HSEsol run on CuScSe2 [P3m1, #156] finished: volume per atom = 20.5 Å^3/atom
r²SCAN run on AuCuPdSn [Ama2, #40] finished: volume per atom = 16.4 Å^3/atom
PET-MAD-S 1.6 (machine-learned potential) run on AlBSb2 [R3m, #160] finished: elastic constant C44 = 35.84 GPa, Poisson's ratio (Voigt–Reuss–Hill average) = 0.246, empirical-model Hv = 6.193 GPa, longitudinal wave velocity of the polycrystalline aggregate = 4.957 km/s, transverse sound velocity vt of the polycrystalline aggregate = 2.876 km/s, θD from elastic constants = 331.5 K
LDA run on Mg2CdY3Cu3 [Amm2, #38], biaxially strained by -1.5% in the (001) plane finished: DOS within ~0.2 eV of EF = 0.807 states/eV per atom